Simulation summary

ωB97X-D3(BJ) run on the gas-phase abstraction Si(CH3)4 + H → Si(CH2)(CH3)3 + H2 finished: H-H distance (new bond in the second product) = 0.76 Å, H-H Mayer bond order (new bond in the second product) = 1.00